Computed values

At the r2SCAN+SOC level, Ca3OsSc2 in No. 123 shows a N(E) within ~0.2 eV of E_F of 0.817 states/eV per atom.
At the PBEsol level, LaNi3Ag2 in Cmmm shows an electrical resistivity at 300 K of 19 μΩ cm.
At the r²SCAN level, Mg2STe6Zn5 in No. 160 shows a conduction-band effective mass of 0.20 mₑ.
At the PBEsol level, PRuY2 in No. 38 shows an E_form of -0.9 eV per atom.